Calculated properties

Q: What does detailed balance with unit sticking on r2SCAN+rVV10//rev-vdW-DF2 give for the CH4 adsorbate on the mixed molybdenum/nitrogen termination of beta-Mo2N(001) (remark: the same calculation in rev-vdW-DF2 missed its lab check on binding energies)?
A: The log10(k_d/s⁻¹) for desorption at 200 °C is 10.6, the log10(k_d/s⁻¹) for desorption at 300 °C is 11.0 and the log10(k_d/s⁻¹) for desorption at 400 °C is 11.2.

Task: estimate the detailed balance with unit sticking on rev-vdW-DF2 result for SiH3N(CH3)2 on the Si-terminated C49-TiSi2(021) surface (a < c < b) (remark: this method missed its lab check on binding energies; the surface itself rearranges).
Answer: log10(k_d/s⁻¹) for desorption at 200 °C 5.8, log10(k_d/s⁻¹) for desorption at 300 °C 8.1 and log10(k_d/s⁻¹) for desorption at 400 °C 9.7

Task: estimate the detailed balance with unit sticking on r2SCAN+rVV10//rev-vdW-DF2 result for SiH2Cl2 adsorbed on Si-terminated HfSi(210) (axes b < c < a) (remark: the same calculation in rev-vdW-DF2 missed its lab check on binding energies).
Answer: log10(k_d/s⁻¹) for desorption at 200 °C -1.4, log10(k_d/s⁻¹) for desorption at 300 °C 1.7 and log10(k_d/s⁻¹) for desorption at 400 °C 3.9

Q: What does detailed balance with unit sticking on optB88-vdW//rev-vdW-DF2 give for adsorbed CH4 on silicon-terminated MoSi2(10-11) (hexagonal polymorph) (remark: the same calculation in rev-vdW-DF2 missed its lab check on binding energies)?
A: The log10(k_d/s⁻¹) for desorption at 200 °C is 10.8, the log10(k_d/s⁻¹) for desorption at 300 °C is 11.0 and the log10(k_d/s⁻¹) for desorption at 400 °C is 11.1.

Task: estimate the detailed balance with unit sticking on RPBE//rev-vdW-DF2 result for the cyclic adsorbate cyclo[C(CH2CH3)CH2CH2CHCHCH] on a Ru(10-11) slab (remark: the same calculation in rev-vdW-DF2 missed its lab check on binding energies).
Answer: log10(k_d/s⁻¹) for desorption at 200 °C 9.6, log10(k_d/s⁻¹) for desorption at 300 °C 11.2 and log10(k_d/s⁻¹) for desorption at 400 °C 12.3

Task: estimate the detailed balance with unit sticking on RPBE//rev-vdW-DF2 result for adsorbed HN(CH3)2 on Si-terminated tetragonal WSi2(112) (remark: the same calculation in rev-vdW-DF2 missed its lab check on binding energies).
Answer: log10(k_d/s⁻¹) for desorption at 200 °C 10.6, log10(k_d/s⁻¹) for desorption at 300 °C 11.6 and log10(k_d/s⁻¹) for desorption at 400 °C 12.4

Q: What does detailed balance with unit sticking on rev-vdW-DF2 give for Al(EtCp)(CH3)2 adsorbed on Al/Ni-terminated NiAl(110) (remark: this method missed its lab check on binding energies)?
A: The log10(k_d/s⁻¹) for desorption at 200 °C is 6.6, the log10(k_d/s⁻¹) for desorption at 300 °C is 8.9 and the log10(k_d/s⁻¹) for desorption at 400 °C is 10.4.

Q: What does detailed balance with unit sticking on RPBE//rev-vdW-DF2 give for CH3NH2 on a NiSi(010) surface terminated by both Ni and Si atoms (indexed with b < a < c) (remark: the same calculation in rev-vdW-DF2 missed its lab check on binding energies)?
A: The log10(k_d/s⁻¹) for desorption at 200 °C is 9.9, the log10(k_d/s⁻¹) for desorption at 300 °C is 11.0 and the log10(k_d/s⁻¹) for desorption at 400 °C is 11.8.